DFT results

YNi4Cu (P-6m2); DFT-r2SCAN; average Bader charge of Y 1.74 e; average Bader charge of Ni -0.36 e; average Bader charge of Cu -0.29 e